Simulation summary

We ran r2SCAN on Mn2FeZn (P4/mmm) (remark: doubtful: it relaxed to a cell whose proportions differ from the given one's by over 8%) and found that its bulk modulus is 122 GPa. When Ra$_{2}$YMoO$_{6}$ (Fm-3m, #225) (-1.5% biaxial strain in the (001) plane) is calculated with r2SCAN, the volume is 15 Å³ per atom.